r2SCAN molecular dynamics run on SiO2, primary O recoil, α-quartz structure, PKA coordinated by 2 Si, 180-atom supercell, T = 0 K, recoil directed away from a bonded neighbor ~3° off that bond axis, 43° from the direction to a bonded atom and 109° from the c axis, impact parameter 1.1 Å to the Si atom 1.2 Å ahead, single trajectory at a PKA energy of 18.8 eV finished: number of surviving O vacancies = 1, number of surviving Si vacancies = 0.00, final N_int + N_off-site + N_antisite = 3, number of atoms relocated to another lattice site of their own species = 0.00, distance between the initial and final positions of the primary knock-on atom (PKA) = 1.9 Å